Formula & Case & Functional & Remark & Isotropic part of the ⁸⁹Y hyperfine tensor [MHz] & Y-89 axial HFCC b (A∥ = a$_{iso}$ + 2b) [MHz] \\
\hline
cubic yttrium(III) oxide & Fe substitutional on Y, charge 0, spin 5/2, on the Y site with 6 O at a mean 2.28 Å, about S6 symmetry, nucleus: Y with 6 O at 2.24 to 2.34 Å, 3.97 Å from the atom with the most spin, mean of 6 alike & DD-PBE0 on HSE06 geometries & hardly checked against measurements for such a metal; the isotropic part lacks core polarization & -0.47 & -0.11 \\